DFT results

hydroxylated rutile SnO2(110), with 4.7 terminal OH and 4.7 bridging OH per nm², reaction O-InMe2* + H2O → O-InMe(OH)* + CH4 (co-reactant's ligand exchange; following O-H* + InMe3 → O-InMe2* + CH4; the grafted In is bonded to one O and one OH of the surface), 1.29 nm² cell by r²SCAN+rVV10 (remark: sensitive to the slab's thickness) => In-O distance at the transition state (a bond that the reaction forms) 2.50 Å, H-O distance at the transition state (a bond that the reaction forms) 2.34 Å, H-C distance at the transition state (a bond that the reaction forms) 1.39 Å, O-H distance at the transition state (a bond that the reaction breaks, shorter of two) 0.97 Å, O-H distance at the transition state (a bond that the reaction breaks, longer of two) 1.28 Å, In-C distance at the transition state (a bond that the reaction breaks) 2.31 Å